Simulation summary

Crystal & System & Method & Remark & Result \\
\hline
amorphous HfO2 with 6.7 OH per nm² & reaction GaCl3 → GaCl2* + Cl*, 1.19 nm² cell & r2SCAN+rVV10 & not checked against measurements; one patch of a glass that a learned potential made; other bonds change too & ΔE, separated reactants → adsorbed products -2.12 eV \\
clean TiN(100) & reaction Si2Cl6 → Si(SiCl3)Cl2* + Cl* at a full inhibitor layer of butanethiol (bound by BuSH → C4H9S* + ½ H2; 5.6 per nm²), less one molecule per cell,, in-plane cell area 1.78 nm² & optB88-vdW//r2SCAN+rVV10 & not checked against measurements; a product has no bond to the surface, and might desorb; includes a rearrangement of the surface; other bonds change too; the inhibitors move aside, over an unknown barrier; the reference layer relaxed to a lower form & ΔE, separated reactants → adsorbed products -0.21 eV \\
pristine Cu(111) & reaction Ru(EtCp)(dmpd) → C14H19Ru* + H* (by C-H scission; Ru(EtCp)(dmpd) = (2,4-dimethylpentadienyl)(ethylcyclopentadienyl)ruthenium) at a full inhibitor layer of acetylacetone (enol) (bound by Hacac → C5H7O2* + ½ H2; 2.7 per nm²), 10 Pa gas pressure, 1.48 nm² cell & transition-state theory on r2SCAN+rVV10 & not checked against measurements; an unconfirmed saddle; the inhibitors move aside, over an unknown barrier; with estimated vibrations & Arrhenius activation energy for reaction from the adsorbed state (250 °C) 2.00 eV; log10 of the first-order pre-exponential factor for reaction of the adsorbed species in s⁻¹ at 250 °C 14.1; log10 of the rate constant from the adsorbed state in s⁻¹ at 250 °C -5.2; log10 of the rate constant of the reverse reaction in s⁻¹ at 250 °C 5.3; log10 of the reactive sticking coefficient at 250 °C -18.2 \\
pristine W(110) & tetraisopropoxohafnium adsorbed on a full inhibitor layer of aniline (bound by aniline → C6H6N* + ½ H2; 2.7 per nm²), less one molecule per cell,, in-plane cell area 1.48 nm² & r2SCAN+rVV10 & not checked against measurements & molecular adsorption energy (negative if bound) -1.47 eV \\
amorphous SiO₂ with 4.1 OH per nm² after the reaction O-H* + CoCp(CO)2 → O-Co(CO)₂* + CpH & reaction Co(CO)2* + H2 → CoH(CO)2* + H* (with that H on an atom that held the fragment), 10 Pa gas pressure, 1.45 nm² cell & transition-state theory on ωB97M-V//r2SCAN+rVV10 & not checked against measurements; a higher saddle may lie on the way; a lower path may exist; one patch of a glass that a learned potential made; other bonds change too; the precursor's own reaction is doubtful; the product can fall back, so it assumes a further step that takes 1 s; the slab has a lower form; with estimated vibrations & log10 of the net rate per site in s⁻¹ at 150 °C, ignoring competing reactions -14.7; log10 of the net rate per site in s⁻¹ at 250 °C, ignoring competing reactions -13.8; log10 of the net rate per site in s⁻¹ at 350 °C, ignoring competing reactions -13.3; log10 of the net rate per site in s⁻¹ at 450 °C, ignoring competing reactions -12.8 \\
bare Ru(0001) & HfCl4 adsorbed on a full inhibitor layer of butyltrihydroxysilane (bound by Si(nBu)(OH)3 → SiC4H11O3* + ½ H2; 5.1 per nm²), less one molecule per cell,, 1.57 nm² cell & optB88-vdW//r2SCAN+rVV10 & not checked against measurements; it binds more strongly between the inhibitors; the reference layer relaxed to a lower form & molecular adsorption energy (negative if bound) -0.58 eV \\